Simulation summary

[r²SCAN+U] Co4InO8 (space group C2/m): n(Co 3d) per atom summed over filled states = 7.1, centroid of the occupied Co 3d PDOS (E_VBM = 0) = -2.74 eV, n(In 5s) per atom summed over filled states = 0.6, centroid of the occupied In 5s PDOS (E_VBM = 0) = -5.57 eV, n(In 5p) per atom summed over filled states = 0.6, centroid of the occupied In 5p PDOS (E_VBM = 0) = -4.83 eV
[r2SCAN] CrMnGaC (space group R3m): n(Cr 3d) per atom summed over filled states = 5.1, E_F-referenced center of mass of the occupied Cr 3d partial DOS = -2.64 eV, n(Mn 3d) per atom summed over filled states = 5.6, E_F-referenced center of mass of the occupied Mn 3d partial DOS = -3.09 eV, n(Ga 4s) per atom summed over filled states = 1.1, E_F-referenced center of mass of the occupied Ga 4s partial DOS = -6.86 eV